Calculated properties

SG4 gives Sn3Pb3S2Se4 (#164) (+0.75% [1-100] uniaxial strain) a total energy per atom referenced to zero strain of 0.247 meV atom⁻¹ and a uniaxial stress σ (positive in tension) of 0.420 GPa.

rev-vdW-DF2 predicts that HfSnSiGeO7 (#1) (-2.4% [001] uniaxial strain) has a total energy per atom referenced to zero strain of 2.275 meV atom⁻¹ and a uniaxial stress σ (positive in tension) of -2.179 GPa.

r²SCAN predicts that 2H-SiC (#186) (+0.5% [11-20] uniaxial strain) has a total energy per atom referenced to zero strain of 0.396 meV atom⁻¹ and a uniaxial stress σ (positive in tension) of 2.528 GPa.

r²SCAN predicts that HgMgS2 (#156) (+0.75% [1-100] uniaxial strain) has a total energy per atom referenced to zero strain of 0.210 meV atom⁻¹ and a uniaxial stress σ (positive in tension) of 0.369 GPa.

r²SCAN predicts that PtBe5 (#216) ([001]–[110] shear strain: +2.25%) has a total energy per atom referenced to zero strain of 2.364 meV atom⁻¹ and a σ_shear of 3.813 GPa.

MACE-MPA-0 (machine-learned potential) gives GaIn4P3As2 (#160) (+3% [11-20] uniaxial strain) a total energy per atom referenced to zero strain of 4.947 meV atom⁻¹ and a uniaxial stress σ (positive in tension) of 1.966 GPa.

r2SCAN+D3(BJ) gives Ga3Sr3Ge2SbO14 (#150) (+1.5% isotropic strain within the (0001) plane) a total energy per atom referenced to zero strain of 3.155 meV atom⁻¹ and an average in-plane stress (σ_xx + σ_yy)/2 (tensile > 0) of 2.457 GPa.

PET-OMAD-S (machine-learned potential) predicts that WPt2 (Immm) (+3% biaxial strain in the (001) plane, other dimensions held) has a total energy per atom referenced to zero strain of 54.20 meV atom⁻¹ and an average in-plane stress (σ_xx + σ_yy)/2 (tensile > 0) of 18.04 GPa.

PET-OMAD-S (machine-learned potential) predicts that AlMgBa (#139) (+2% [110] uniaxial strain) has a total energy per atom referenced to zero strain of 1.468 meV atom⁻¹ and a uniaxial stress σ (positive in tension) of 0.752 GPa.

r²SCAN gives Cd4SSe2Te (#160) (+2% (10-10) biaxial strain, out-of-plane dimension fixed) a total energy per atom referenced to zero strain of 7.965 meV atom⁻¹ and an average in-plane stress (σ_xx + σ_yy)/2 (tensile > 0) of 2.071 GPa.

rigid-ion Morse (force field) gives MgZn3O4 (P-43m) (-4.5% uniaxial strain along [001]) a total energy per atom referenced to zero strain of 2.456 meV atom⁻¹ and a uniaxial stress σ (positive in tension) of -1.267 GPa.

GGA-PBEsol gives Zn2Rb2OSe2 (#12) (-2% [100] uniaxial strain) a total energy per atom referenced to zero strain of 2.518 meV atom⁻¹ and a uniaxial stress σ (positive in tension) of -1.733 GPa.